Simulation summary

Task: estimate the r2SCAN molecular dynamics result for one impact of a neutral 25 eV Ne atom on free monolayer of h-BN (incident along the normal, on a line that passes 0.71 Å from B at the top and 0.73 Å from N at the top, slab at 0 K, depths below the host's highest atom, negative above it) (remark: one trajectory, not a mean).
Answer: total kinetic energy of the slab atoms after 94 fs 11.11 eV and total kinetic energy of the slab atoms after 174.8 fs 11.76 eV

Task: estimate the PBEsol ΔSCF on HSE06 geometries result for a Hf atom (bonded to 6 O at 2.06 to 2.23 Å; 1.9 Å from the defect's centre; 1.5 Å into the monoclinic HfO2 from the interface) at an O vacancy (charge +1; spin moment 1 μB; 0.7 Å into the monoclinic HfO2 from the interface) in a stack of layer of (001)-oriented m-HfO2 with an amorphous SiO2 underlayer (remark: atoms' shifts narrowly missed their lab check; one small model of the interface; the mean of any spin-split line; the frozen core made Hf's shifts 21% too large in test molecules).
Answer: Hf 4f core-level shift relative to the same atom in the defect-free structure 0.45 eV

Task: estimate the LC-ωPBE-D3(BJ)/SMD//B3LYP-D4 result for HF-assisted hydrolysis of the Si–N bond in the silicon nitride cluster model Si(OH)3-NH2 in aqueous solution (associative alternative to the lowest reaction path identified, at 1 M etchant with 3 more explicit waters) (remark: this method missed its lab check; ωB97M-V's Si-N barriers are far below those from measured etch rates).
Answer: overall free-energy barrier ΔG‡ (25 °C, largest climb from the reactants or any earlier minimum) 18.3 kJ mol⁻¹

Q: What does optB88-vdW//rev-vdW-DF2 give for MoF5 on Mo(110) with 3.6 preadsorbed C2H5 per nm² (lateral cell area: 1.12 nm²) (remark: the same calculation in rev-vdW-DF2 missed its lab check on clean surfaces; it may split as it lands)?
A: The binding energy to the surface (negative if bound) is -4.43 eV.

Q: What does r²SCAN give for CuI [F-43m] (in tension along [111], other stresses relaxed)?
A: The relative change in volume ΔV/V0 under 13.8% tensile strain is 7.7 %, the relative change in volume ΔV/V0 under 14.4% tensile strain is 8.5 % and the relative change in volume ΔV/V0 under 15% tensile strain is 17.1 %.

Q: What does DD-RSH-CAM give for Cd on Sc's site in ScAl7N8 [Cm] (an ordered alloy) (remark: this method missed its lab check on levels)?
A: The 0–0 transition energy for electron capture starting from charge state 0 is 4.28 eV, the dFC (electron capture, initial charge state 0) is 0.71 eV, the average phonon energy for electron capture in charge state 0 is 73 meV, the Huang–Rhys factor (lower bound) for electron capture in the 0 charge state is 9.7, the classical activation energy for non-radiative electron capture by a centre of charge 0 is 4.46 eV and the PL peak position for radiative electron capture by the 0 charge state is 3.57 eV.

Task: estimate the HISS result for an O vacancy in amorphous In-Zn oxide (In:Zn = 1:3) (153-atom sample no. 5, Fermi level at the conduction band minimum, against ½O2) (remark: a learned potential made the glass; not checked against measurements).
Answer: formation energy of the most favorable site in the +2 charge state 2.69 eV

Q: What does HSE06 give for a defect pair of a F dopant on an O site and a La monovacancy (FO–VLa) in hexagonal La2O3 [#164] (charge -3, spin 1/2, on the O site with 4 La at a mean 2.39 Å, about Cs symmetry, nucleus: La with 7 O at 2.31 to 2.72 Å, 3.96 Å from the atom with the most spin, mean of 2 alike)?
A: The spin-up minus spin-down electron count in the atom's Voronoi cell is 0.005 electrons, the d contribution to the site's PAW-sphere spin magnetisation is 0.002 electrons and the f-projected spin magnetization within the atom's PAW sphere is 0.002 electrons.